DFT (PBEsol) run on Cu4Mg2SiGeS8 in Amm2, No. 38 finished: E_form = -0.69 eV/atom
DFT (PBEsol) run on FrMnSb (francium manganese antimonide) in P4/nmm, No. 129 finished: E_form = -0.12 eV/atom
MACE-MPA-0 (machine-learned potential) run on Pb2Si5C5Sn2 in R3m, No. 160 finished: E_form = 0.43 eV/atom
DFT (r2SCAN) run on Li8Cu intermetallic in I4/mmm, No. 139 finished: E_form = 0.03 eV/atom
MACE-MPA-0 (machine-learned potential) run on Ca7In3O2 (calcium indium oxide) in Cmmm, No. 65 finished: E_form = -1.30 eV/atom
RPA@r²SCAN run on AuZn2Sn intermetallic in P4/mmm, No. 123 (remark: doubtful: it includes the strain energy of another functional's geometry) finished: E_form = 0.01 eV/atom
MACE-MPA-0 (machine-learned potential) run on TiSn2Se6 (titanium tin selenide) in R-3, No. 148 (remark: doubtful: it includes the strain energy of another functional's geometry) finished: E_form = -0.55 eV/atom
PET-MAD-S 1.6 (machine-learned potential) run on Cd6Se5Te in P-3m1, No. 164 finished: E_form = -0.61 eV/atom
AM05 run on TiCu5Au4 in C2/m (remark: doubtful: it includes the strain energy of another functional's geometry) finished: E_form = -0.10 eV/atom
BEEF-vdW run on Ta2Ti3 intermetallic in C2/m, No. 12 (remark: doubtful: it includes the strain energy of another functional's geometry) finished: E_form = 0.09 eV/atom
DFT (r2SCAN) run on MgAu2Al intermetallic in Fm-3m, No. 225 finished: E_form = -0.50 eV/atom
DFT (r2SCAN) run on VNiSi (vanadium nickel silicide) in P-62m, No. 189 (remark: not the ground state) finished: E_form = -0.61 eV/atom